DFT results

Q: What does r²SCAN give for P3V2W (Pmc21)?
A: The C44 is 98.9 GPa, the C55 is 178 GPa and the C66 is 118 GPa.